Calculated properties

Li3CuO2 in Ibam by r²SCAN shifted to the HSE06 gap -> RI (long-wavelength limit) 1.97, clamped-ion dielectric permittivity ε(∞) 3.88, optical constant n at 589 nm 2.04, long-wavelength birefringence 0.158, optical birefringence at 589 nm 0.198, Abbe no. 19
Rb2OsBrCl6 in P-1 by r²SCAN+rVV10 shifted to the HSE06 gap -> RI (long-wavelength limit) 2.56, clamped-ion dielectric permittivity ε(∞) 6.55, optical constant n at 589 nm 1.45, long-wavelength birefringence 0.773, optical birefringence at 589 nm 0.258, photon energy hν at the 1 per micron onset of direct absorption 0.89 eV
barium chromate (BaCrO4) in P21/c by r²SCAN shifted to the HSE06 gap -> RI (long-wavelength limit) 1.99, clamped-ion dielectric permittivity ε(∞) 3.95, optical constant n at 589 nm 2.05, long-wavelength birefringence 0.076, optical birefringence at 589 nm 0.085, Abbe no. 20 [experimental value: BaCrO4 (hashemite, Pnma): refractive index = 1.96 (at 589 nm, orthorhombic)]
Gd2WO6 in P2/c by r²SCAN shifted to the HSE06 gap -> RI (long-wavelength limit) 2.13, clamped-ion dielectric permittivity ε(∞) 4.53, optical constant n at 589 nm 2.18, long-wavelength birefringence 0.084, optical birefringence at 589 nm 0.097, Abbe no. 31
K2AgCeCl8 in P-1 by r²SCAN+rVV10 shifted to the HSE06 gap -> RI (long-wavelength limit) 1.88, clamped-ion dielectric permittivity ε(∞) 3.52, optical constant n at 589 nm 2.02, long-wavelength birefringence 0.198, optical birefringence at 589 nm 0.631, photon energy hν at the 1 per micron onset of direct absorption 1.66 eV
KNaCe2S4 in Imma by r²SCAN+rVV10 shifted to the HSE06 gap -> RI (long-wavelength limit) 2.05, clamped-ion dielectric permittivity ε(∞) 4.20, optical constant n at 589 nm 2.12, long-wavelength birefringence 0.003, optical birefringence at 589 nm 0.004, photon energy hν at the 1 per micron onset of direct absorption 2.74 eV
C9H24Cl2N2O in P-1 by r²SCAN+rVV10 shifted to the HSE06 gap -> RI (long-wavelength limit) 1.57, clamped-ion dielectric permittivity ε(∞) 2.48, optical constant n at 589 nm 1.59, long-wavelength birefringence 0.012, optical birefringence at 589 nm 0.013, Abbe no. 62
BaBe2SnCl8 in R-3 by r²SCAN+rVV10 shifted to the HSE06 gap -> RI (long-wavelength limit) 1.90, clamped-ion dielectric permittivity ε(∞) 3.61, optical constant n at 589 nm 1.95, long-wavelength birefringence 0.010, optical birefringence at 589 nm 0.010, Abbe no. 26
C20H16Cl2N4O8Pt in P-1 by r²SCAN+rVV10 shifted to the HSE06 gap -> RI (long-wavelength limit) 1.90, clamped-ion dielectric permittivity ε(∞) 3.59, optical constant n at 589 nm 1.98, long-wavelength birefringence 0.501, optical birefringence at 589 nm 0.611, Abbe no. 13
C2H6Br3InSe in Pnma by r²SCAN+rVV10 shifted to the HSE06 gap -> RI (long-wavelength limit) 1.85, clamped-ion dielectric permittivity ε(∞) 3.42, optical constant n at 589 nm 1.90, long-wavelength birefringence 0.063, optical birefringence at 589 nm 0.058, Abbe no. 23
SrSbS3 in C2/m by r²SCAN+rVV10 shifted to the HSE06 gap -> RI (long-wavelength limit) 3.49, clamped-ion dielectric permittivity ε(∞) 12.2, optical constant n at 589 nm 2.94, long-wavelength birefringence 1.760, optical birefringence at 589 nm 0.677, photon energy hν at the 1 per micron onset of direct absorption 1.03 eV
Rb2Ac2USe6 in C2/m by r²SCAN+rVV10 shifted to the HSE06 gap -> RI (long-wavelength limit) 2.06, clamped-ion dielectric permittivity ε(∞) 4.24, optical constant n at 589 nm 2.13, long-wavelength birefringence 0.138, optical birefringence at 589 nm 0.167, photon energy hν at the 1 per micron onset of direct absorption 2.83 eV
C6H4ClN3O4 in P21 by r²SCAN+rVV10 shifted to the HSE06 gap -> RI (long-wavelength limit) 1.97, clamped-ion dielectric permittivity ε(∞) 3.87, optical constant n at 589 nm 2.13, long-wavelength birefringence 0.490, optical birefringence at 589 nm 0.665, Abbe no. 5.7
Ra3CdGe2O8 in P-3m1 by r²SCAN shifted to the HSE06 gap -> RI (long-wavelength limit) 1.87, clamped-ion dielectric permittivity ε(∞) 3.49, optical constant n at 589 nm 1.90, long-wavelength birefringence 0.049, optical birefringence at 589 nm 0.052, Abbe no. 41
CeCoH6 in R-3m by r²SCAN shifted to the HSE06 gap -> RI (long-wavelength limit) 2.35, clamped-ion dielectric permittivity ε(∞) 5.53, optical constant n at 589 nm 2.46, long-wavelength birefringence 0.046, optical birefringence at 589 nm 0.078, photon energy hν at the 1 per micron onset of direct absorption 2.75 eV
Ba6Bi2Te3O18 in Immm by r²SCAN shifted to the HSE06 gap with spin–orbit coupling -> RI (long-wavelength limit) 2.09, clamped-ion dielectric permittivity ε(∞) 4.38, optical constant n at 589 nm 2.18, long-wavelength birefringence 0.008, optical birefringence at 589 nm 0.014, Abbe no. 17
paraelectric hexagonal YMnO3 in P63/mmc by r²SCAN+U shifted to the HSE06 gap -> RI (long-wavelength limit) 2.10, clamped-ion dielectric permittivity ε(∞) 4.41, optical constant n at 589 nm 2.25, long-wavelength birefringence 0.123, optical birefringence at 589 nm 0.341, photon energy hν at the 1 per micron onset of direct absorption 2.57 eV [experimental value: YMnO3 (hexagonal, P63cm): refractive index = 4 (far infrared, 15 to 50 cm-1, far-infrared transmission)]
BiGaGeO5 in C2/c by r²SCAN shifted to the HSE06 gap with spin–orbit coupling -> RI (long-wavelength limit) 2.14, clamped-ion dielectric permittivity ε(∞) 4.58, optical constant n at 589 nm 2.21, long-wavelength birefringence 0.059, optical birefringence at 589 nm 0.057, Abbe no. 20
C15H12Ag2N4O6S in P-1 by r²SCAN+rVV10 shifted to the HSE06 gap -> RI (long-wavelength limit) 1.85, clamped-ion dielectric permittivity ε(∞) 3.43, optical constant n at 589 nm 1.91, long-wavelength birefringence 0.345, optical birefringence at 589 nm 0.390, Abbe no. 21
BaPdSc2Se4 in Cmcm by r²SCAN shifted to the HSE06 gap -> RI (long-wavelength limit) 3.04, clamped-ion dielectric permittivity ε(∞) 9.23, optical constant n at 589 nm 3.58, long-wavelength birefringence 0.222, optical birefringence at 589 nm 0.568, photon energy hν at the 1 per micron onset of direct absorption 1.24 eV
BiMg2MnO6 in R3 by r²SCAN+U shifted to the HSE06 gap -> RI (long-wavelength limit) 2.52, clamped-ion dielectric permittivity ε(∞) 6.34, optical constant n at 589 nm 2.94, long-wavelength birefringence 0.002, optical birefringence at 589 nm 0.086, photon energy hν at the 1 per micron onset of direct absorption 2.27 eV
Mn2HfSe6 in C2/m by r²SCAN+rVV10 shifted to the HSE06 gap -> RI (long-wavelength limit) 4.02, clamped-ion dielectric permittivity ε(∞) 16.1, optical constant n at 589 nm 3.68, long-wavelength birefringence 0.924, optical birefringence at 589 nm 0.346, photon energy hν at the 1 per micron onset of direct absorption 0.84 eV
CsKPtH2 in R3m by r²SCAN+rVV10 shifted to the HSE06 gap -> RI (long-wavelength limit) 1.91, clamped-ion dielectric permittivity ε(∞) 3.63, optical constant n at 589 nm 2.02, long-wavelength birefringence 0.105, optical birefringence at 589 nm 0.165, Abbe no. 10
Y4Se7S in P1 by r²SCAN shifted to the HSE06 gap -> RI (long-wavelength limit) 3.57, clamped-ion dielectric permittivity ε(∞) 12.7, optical constant n at 589 nm 3.90, long-wavelength birefringence 1.272, optical birefringence at 589 nm 1.399, photon energy hν at the 1 per micron onset of direct absorption 1.67 eV